Sr₃TeO₄I₂ in No. 38 by r2SCAN shifted to the HSE06 gap with spin–orbit coupling => onset of direct absorption at 1 per μm 4.50 eV, calculated onset above band gap 0.30 eV, onset of direct absorption at 10 per μm 5.07 eV, direct absorption at 589 nm 0.00 per μm, efficiency of an ideal solar cell 0.5 μm thick by direct absorption 0.0 %
Rb₃AsO₃ in No. 198 by r²SCAN => volume 22.3 Å³/atom
Al₂Ga₄Sc₃ in No. 12 by r²SCAN => colour CIELAB (L*) 78, colour CIELAB (a*) 3, colour CIELAB (b*) 0.00, colour CIELAB (C*) 3
SrTeSe₂ in No. 6 by r2SCAN+rVV10 => formation energy -1.16 eV/atom
Sn₂Ir₂Ba in No. 129 by r²SCAN => shear modulus 36.1 GPa, Young's modulus 97.2 GPa, Poisson ratio 0.35, density 10.8 g/cm³, hydrostatic bulk modulus 105 GPa, universal anisotropy index 0.09
CdCs₂H₂Br₆ in No. 12 by r2SCAN+rVV10 => electrons per atom (filled shells, Br 4p) 5.6, band centre from the valence band top (filled shells, Br 4p) -1.59 eV
NaGdW2O8 in I-4 by r²SCAN => bulk modulus 83 GPa
SnGaKTe₃ in No. 63 by r2SCAN+rVV10 => colour CIELAB (L*) 67, colour CIELAB (a*) 1, colour CIELAB (b*) -2, colour CIELAB (C*) 2
Er2CI2 in P-3m1 by r2SCAN+rVV10 => mean electron effective mass 0.48 m_e
Zn₂HfSi in No. 123 by r²SCAN => mean Bader charge (Hf) 1.35 e, mean Bader charge (Zn) -0.22 e, mean Bader charge (Si) -0.91 e
Al₄AuCa in No. 63 by r²SCAN => volume 19.2 Å³/atom
cubic perovskite cesium strontium fluoride by HSE => calculated band gap 8.39 eV
HgNiPaSe3 in P-1 by r2SCAN+rVV10 => mean Bader charge (Hg) 0.04 e, mean Bader charge (Ni) 0.29 e, mean Bader charge (Pa) 2.07 e, mean Bader charge (Se) -0.80 e
Pu₂AgLiS₄ in No. 10 by r²SCAN => hole mass (along b) 0.25 m_e, hole mass (at 2° from [101]) 0.59 m_e, hole mass (at 7° from [10−1]) 9.2 m_e
Sn₂CdMgK₄ in No. 187 by HSE => calculated band gap 0.00 eV
Rh₅ZrY₄ in No. 123 by r²SCAN => plasma frequency 3.98 eV, rms Fermi velocity 4.84 ×10⁵ m/s, resistivity times mean free path 16.7 ×10⁻¹⁶ Ω m², lowest plasma frequency 3.52 eV, highest plasma frequency 4.77 eV, resistivity times mean free path along best axis 13.2 ×10⁻¹⁶ Ω m²